AlTaNi2 (P4/mmm) | mBEEF | energy of formation: -0.49 eV per atom
Cu2MoI6 (R-3, #148) | r2SCAN+rVV10 | net moment: 0.23 μB per atom